Computed values

Crystal  Space group  Theory  Incompressibility [GPa]
GaYN$_2$  P3m1  SevenNet-l3i5 (machine-learned potential)  124